Simulation summary

PBEsol+SOC gives a substitutional Pb impurity at the Li site (Pb_Li) (next to 6 Cl) in ordered LiCl0.75Br0.25 [Pm-3m] (1 in every 32 substituted) (remark: doubtful) a total spin magnetic moment of the cell of 0.339 μ_B, a maximum local spin moment of 0.115 μ_B and a largest magnitude of the atomic orbital moment μ_L of 0.225 μ_B.
PBEsol predicts that a neutral S vacancy in KFeSSe [P2] (32-atom cell) (remark: doubtful: it relaxed to a cell whose proportions differ from the given one's by over 8%) has a total spin magnetic moment of the cell of 0.000 μ_B and a maximum local spin moment of 2.618 μ_B.